With LAK on r2SCAN geometries, we obtain for an O atom (bonded to 2 In and 2 Zn; 3.81 Å from the defect) at interstitial H (charge -1; as a hydroxyl; nearest metals In at 2.5 Å, Ga at 2.6 Å, Ga at 2.7 Å, In at 2.8 Å and Ga at 2.9 Å) in amorphous InGaZnO₄ (a-InGaZnO₄) (remark: such values missed their lab check; a learned potential made the glass; metals trap two of the electrons, and in HSE06 such forms are almost never as stable as charge +1) a quadrupole coupling C_Q of ¹⁷O of -3.21 MHz.